With rev-vdW-DF2//r²SCAN+rVV10, we obtain for the etch step (*Si)3Si• + SF4(g) → (*Si)3SiF + SF3(g) (the dangling bond taking F from SF4) on Si(111):H (1 H per top Si) (1.15 nm² slab model) (remark: not checked against measurements) an adsorption energy before reaction (negative if bound) of -0.55 eV and a reaction energy (from the separated reactants to the adsorbed products, before desorption) of -1.96 eV.

Calculations on the reaction O-SiH(NMe2)2* + H2O → O-SiH(NMe2)(OH)* + HNMe2 (co-reactant's ligand exchange; following O-H* + SiH(NMe2)3 → O-SiH(NMe2)2* + HNMe2; the grafted Si is bonded to one O of the surface) on hydroxylated α-cristobalite SiO2(101) with 4.9 single silanols per nm² (lateral cell area of 1.63 nm²) with rev-vdW-DF2//r²SCAN+rVV10 (remark: not checked against measurements) yield an adsorption energy before reaction (negative if bound) of -0.71 eV and a reaction energy (from the separated reactants to the separated products, at the best site found) of -0.42 eV.

Calculations on the reaction Si2H6(g) → SiH3* + SiH3* (dissociative adsorption) at the two atoms of one dimer (bare Ge and bare Ge) on otherwise chlorine-terminated Ge(001) 2x1 surface (lateral cell area of 2.56 nm²) with HSE06-D3(BJ)//r²SCAN+rVV10 (remark: not checked against measurements) yield an adsorption energy before reaction (negative if bound) of -1.09 eV and a reaction energy (from the separated reactants to the product) of -2.40 eV.